Simulation summary

With CCSD(T)//ωB97X-D3(BJ), we obtain for gaseous WHCl4 (name: tetrachlorohydridotungsten) (remark: not checked against measurements) a vertical IE of 8.31 eV, an AIE of 8.16 eV, an EA_v of 2.47 eV, an EA (adiabatic) of 3.15 eV and a VDE (anion) of 3.58 eV. Calculations on gaseous InEtCl2 (name: dichloro(ethyl)indium) with ωB97M-V//ωB97X-D3(BJ) (remark: not checked against measurements) yield a vertical IE of 10.27 eV, an AIE of 9.31 eV, an EA_v of 0.13 eV, an EA (adiabatic) of 1.62 eV and a VDE (anion) of 2.62 eV. Calculations on gaseous Hf(OiPr)4 (name: tetraisopropoxohafnium) with ωB97M-V//ωB97X-D3(BJ) (remark: not checked against measurements) yield a vertical IE of 9.37 eV and an AIE of 8.69 eV. With ωB97M-V//ωB97X-D3(BJ), we obtain for gaseous SnH2Et (name: ethyldihydridotin) (remark: not checked against measurements) a vertical IE of 7.74 eV, an AIE of 6.97 eV, an EA_v of 1.14 eV, an EA (adiabatic) of 1.74 eV and a VDE (anion) of 2.14 eV. With ωB97M-V//ωB97X-D3(BJ), we obtain for gaseous TiF3(OH) (name: trifluoro(hydroxo)titanium) (remark: not checked against measurements) a vertical IE of 13.12 eV, an AIE of 12.06 eV, an EA_v of 0.36 eV, an EA (adiabatic) of 1.37 eV and a VDE (anion) of 2.33 eV. Calculations on gaseous HfCpH2 (name: (cyclopentadienyl)dihydridohafnium) with r2SCAN-D4//ωB97X-D3(BJ) (remark: not checked against measurements) yield a vertical IE of 6.80 eV, an AIE of 6.40 eV and an EA_v of 0.24 eV. Calculations on gaseous Mg(EtCp)2 (name: bis(ethylcyclopentadienyl)magnesium) with B2GP-PLYP-D3(BJ)//ωB97X-D3(BJ) (remark: not checked against measurements) yield a vertical IE of 7.64 eV and an AIE of 7.57 eV. Calculations on gaseous NiBr(NH2) (name: amidobromonickel) with B2GP-PLYP-D3(BJ)//ωB97X-D3(BJ) (remark: not checked against measurements; lacks the spin-orbit correction) yield a vertical IE of 9.68 eV. With B2GP-PLYP-D3(BJ)//ωB97X-D3(BJ), we obtain for gaseous RuBr2(CO) (name: dibromo(carbonyl)ruthenium) (remark: not checked against measurements) a vertical IE of 9.03 eV, an EA_v of 3.22 eV, an EA (adiabatic) of 3.41 eV and a VDE (anion) of 3.47 eV. With r2SCAN-D4//ωB97X-D3(BJ), we obtain for gaseous Cu(OMe)2 (name: dimethoxocopper) (remark: not checked against measurements) a vertical IE of 8.82 eV. With PBE0-D3(BJ)//ωB97X-D3(BJ), we obtain for gaseous Ti(NH2)2 (name: diamidotitanium) (remark: not checked against measurements) a vertical IE of 6.48 eV, an AIE of 6.34 eV, an EA_v of 0.27 eV, an EA (adiabatic) of 0.32 eV and a VDE (anion) of 0.34 eV. Calculations on gaseous BMe2(OSiH3) (name: dimethyl(siloxy)borane) with r2SCAN-D4//ωB97X-D3(BJ) (remark: not checked against measurements) yield a vertical IE of 9.81 eV and an AIE of 9.12 eV. Calculations on gaseous RhMeF (name: fluoro(methyl)rhodium) with ωB97M-V//ωB97X-D3(BJ) (remark: not checked against measurements) yield a vertical IE of 9.07 eV, an AIE of 8.95 eV, an EA_v of 1.30 eV, an EA (adiabatic) of 2.02 eV and a VDE (anion) of 2.39 eV. With B2GP-PLYP-D3(BJ)//ωB97X-D3(BJ), we obtain for gaseous La(SiH3)Cl2 (name: dichloro(silyl)lanthanum) (remark: not checked against measurements) a vertical IE of 8.39 eV, an AIE of 7.52 eV, an EA_v of 1.42 eV, an EA (adiabatic) of 1.57 eV and a VDE (anion) of 1.67 eV. With B2GP-PLYP-D3(BJ)//ωB97X-D3(BJ), we obtain for gaseous MoCl4(NEtMe) (name: tetrachloro(ethylmethylamido)molybdenum) (remark: not checked against measurements) a vertical IE of 7.90 eV, an EA_v of 2.63 eV and an EA (adiabatic) of 3.35 eV. With PBE0-D3(BJ)//ωB97X-D3(BJ), we obtain for gaseous SnH3(NiPr2) (name: (diisopropylamido)trihydridotin) (remark: not checked against measurements) a vertical IE of 7.40 eV and an AIE of 6.96 eV.